## bare Mo(110) against ZrO2(-111) (monoclinic, hydroxylated, 4.5 bridging OH per nm²), initial uptake of MoO2Cl2 after the inhibitor bis(dimethylamino)dimethylsilane (100 Pa; a layer with a one-molecule gap in each cell wherever it stays), precursor at 10 Pa
transition-state theory on optB88-vdW//r2SCAN+rVV10 (no better than guessing on published processes) results
remark: r2SCAN+rVV10 missed its lab check on sticking probabilities; first steps on ideal surfaces, not a film's selectivity; this approach missed its lab check on selectivity; uptake on Mo(110) is rough
log10 of the uptake rate ratio of Mo(110) to ZrO2 at 250 °C: 0.0